Computed values

As measured, Cu2S (P21/c) has a density of 5.8 g/cm³ (given as specific gravity).
Q: What does r²SCAN give for Cu₂S (Pn-3m)?
A: The unit-cell parameter a is 4.909 angstrom, the ρ is 4.467 g/cm³ and the average nearest-neighbor distance is 2.126 angstrom.